Calculated properties

CH3C(CH)N adsorbed on Co(0001) was studied in rev-vdW-DF2, where its Bader net charge Q_ads equals -0.99 e, its adsorption-induced work function shift Δφ for a surface area of 0.85 nm² per adsorbate equals -0.73 eV and its harmonic ν_max of the adsorbate equals 3034 cm-1.
aqueous-phase scission of the germanium–silicon bond in Ge(OH)3-SiH3 (a molecular model for SiGe) by the F⁻ ion (3 additional explicit H₂O, etchant at 1 mol L⁻¹, associative reaction path) was studied in DLPNO-CCSD(T)/CBS//B3LYP-D4 plus ωB97M-V/SMD solvation (remark: this method missed its lab check; the change with temperature is unreliable; ωB97M-V's barriers for Ge and SiGe are far above those from measured etch rates), where its log10 k (Eyring, per bond, k in s⁻¹, 80 °C, 1 M etchant) equals -11.4.